Calculated properties

excess helium atom in a-TaN, in one cell, at the highest saddle of the easiest endless path, with nearby atoms Ta 1.91, N 2.08, Ta 2.27 Å away, without zero-point energy | PBEsol on rescaled r2SCAN geometries (remark: not checked against measurements; one hop may have a higher saddle; an unconverged hop may be higher; for H in metallic glasses such barriers are mostly above the measured ones; a learned potential made the glass) | activation energy of permeation per atom, from He gas: 3.13 eV | diffusion activation energy ED: 2.49 eV
excess chlorine atom in a-Ta50Si20N30, averaged over supercells, no ZPE correction | PBEsol on rescaled r2SCAN geometries (remark: not checked against measurements; a lower path may have been missed; the chain of hops may not join up in DFT; for H in metallic glasses such barriers are mostly above the measured ones; a learned potential made the glass) | activation energy of permeability (per atom, from Cl2 gas): 3.73 eV
excess boron atom in a-Al60Ti40, averaged over supercells, no ZPE correction | RPBE on rescaled r2SCAN geometries (remark: not checked against measurements; a learned potential made the glass) | E_perm per atom vs. α-rhombohedral B: 1.06 eV
an extra C atom in amorphous Ti35Si22N43, mean over cells, without zero-point energy | r2SCAN (remark: not checked against measurements; a cell of the glass isn't fully settled; the settled glass's own saddles weren't calculated, which makes the barrier unsure; for H in metallic glasses such barriers are mostly above the measured ones; a learned potential made the glass) | apparent activation energy of permeation per atom, diamond reference: 2.33 eV